First-principles data

At the RPBE//rev-vdW-DF2 level, Al(N(CH3)3) adsorbed on Al-terminated RuAl(100) (remark: the same calculation in rev-vdW-DF2 missed its lab check) shows a formation energy (reference phases: Al(s), CH4(g), NH3(g), H2(g)) of 3.86 eV. At the CCSD(T)//ωB97X-D3(BJ) level, the gas-phase dissociative electron attachment e⁻ + GeMe(NH2)2 → GeMe(NH2)⁻ + NH2 (remark: not checked against measurements) shows a reaction threshold energy from thermochemistry at 0 K of 1.90 eV. At the rev-vdW-DF2 level, an ordered monolayer of the thiol C4H10S (R-SH → RS* + ½ H2, R = butyl) on (111) face of bare rhodium (5.36 molecules per nm², 1 per cell) (remark: this kind of calculation missed its lab check; such changes were mostly too negative) shows a ΔΦ of -1.98 eV. According to ωB97M-V//ωB97X-D3(BJ), gaseous MoBr4 has a 2S+1 (ground state) of 3. According to HSE, an O vacancy holding one H (charge 0; as H on metal; the missing O was bonded to 2 In and 1 Ga; nearest metals Ga at 1.7 Å, In at 2.6 Å, Ga at 2.9 Å, Zn at 3.2 Å and Ga at 3.5 Å) in a-InGaZnO4 at a low density of 5.53 g/cm³ (remark: not checked against measurements; a learned potential made the glass; it may ionize in a larger cell) has an energy with respect to the mean of the two adjacent charge states (positive means this state is never stable) of 0.84 eV. At the r²SCAN-D4//ωB97X-D3(BJ) level, the gas-phase dissociative ionization e⁻ + Hf(MeCp)(NMe2)2 → Hf(NMe2)2⁺ + MeCp + 2 e⁻ (remark: not checked against measurements) shows a reaction threshold energy from thermochemistry at 0 K of 9.75 eV. According to RPBE on rescaled rev-vdW-DF2 geometries, As substituting for one Ni atom at a depth of 0.2 Å in Al/Ni-terminated NiAl(110) (As relaxes off the site) (remark: the same calculation in rev-vdW-DF2 missed its lab check on pure metals) has an energy to replace one nickel atom with arsenic, referred to gaseous AsH3 less 3/2 H2 and to ferromagnetic solid nickel of -0.13 eV and a segregation energy relative to the equivalent site 4.2 Å below the surface (negative if this site is favored) of -2.38 eV. At the ωB97M-V/SMD//B3LYP-D4 level, CH3C(O)OOH + GeHF(GeH3)2 → CH3COOH + GeHF(GeH3)(OGeH3) (in water) (undissociated molecules at 1 mol/L in pure water, no explicit solvent) (remark: checked against only a few measurements) shows a ΔG at 25 °C of -370.9 kJ/mol and a ΔE_rxn (electronic) of -377.6 kJ/mol. According to transition-state theory on RPBE-D3(0) on r²SCAN+rVV10 geometries, one He atom on free-standing monolayer 1H-MoS2 with one Mo vacancy (remark: not checked against measurements; rough, by a factor of ten or more; no tunnelling) has a decadic logarithm of the sheet penetration rate (s⁻¹ per opening, from free gas at 1 bar, 25 °C) of -19.6 and a decadic logarithm of the sheet penetration rate (s⁻¹ per opening, from free gas at 1 bar, 400 °C) of -4.9. At the ωB97M-V without VV10//ωB97X-D3(BJ) level, gaseous C2H6 (name: ethane) shows a dipole moment of 0.00 D and an orientationally averaged static electronic polarizability of 4.28 Å3. At the LAK on r²SCAN geometries level, Ge (Fd-3m) with In on 1.56% of the Ge sites (6.8×10²⁰ cm⁻³) (periodic array of neutral dopants, at the undoped r2SCAN lattice, no spin-orbit coupling, conduction band edge taken at L) (remark: not checked against measurements) shows an energy difference between the valence band edge and the Fermi level (E_v − E_F) of 0.303 eV and an energy difference between the conduction band edge and the Fermi level (E_c − E_F) of 0.972 eV. According to HSE, the vacancy complexed with interstitial H in diamond (carbon) (charge -1, spin 1, about C3v symmetry) (remark: such values missed their lab check; not corrected for spin contamination) has a ZFS parameter D (spin-spin only) of 3197 MHz and a magnitude of the spin-spin contribution to the fine-structure parameter E of 0.00 MHz. At the r²SCAN+rVV10//rev-vdW-DF2 level, the formation of 2 OH* from H2O* and O* on the Ru(10-15) facet (remark: not checked against measurements) shows a ΔE_rxn (species adsorbed separately) of -0.48 eV. According to GGA-PBEsol, the clean m-HfO2(-111) surface with an adsorbed Fe_5 cluster (lowest form found, unreacted with the surface) (remark: the same calculation in r2SCAN+rVV10 missed its lab check) has a formation energy per metal atom (reference: bulk metal) of 1.85 eV, an E_bind per atom, free-atom reference (positive = stable) of 3.80 eV and a ΔE of fission into supported clusters of size 3 and 2 of 2.76 eV. At the harmonic transition-state theory on optB88-vdW//rev-vdW-DF2 level, the elementary step CH3C* → CH2C* + H* on the Si-terminated (210) surface of HfSi (cell with b < c < a) (remark: the same calculation in rev-vdW-DF2 missed its lab check on barriers) shows a base-10 logarithm of the forward reaction rate constant in s⁻¹ at 200 °C of 7.5, a base-10 logarithm of the forward reaction rate constant in s⁻¹ at 300 °C of 8.4, a base-10 logarithm of the forward reaction rate constant in s⁻¹ at 400 °C of 9.1 and a log10 of the backward rate constant in site⁻¹ s⁻¹ at 300 °C and unit coverages of 9.4. According to r²SCAN, O dopant at the coincident-lattice interphase boundary between Cu(111) and body-centred cubic Ta(110) (most stable interstitial site, one solute atom per 0.78 nm², matched at 14:10 surface cells, rotated by 10.2°, Ta strained by 3.1% and -2.7%) (remark: not checked against measurements; an idealized interface, with no sites tried inside the Ta) has an E_seg relative to an interstitial site in bulk Cu (negative if bound) of -4.23 eV.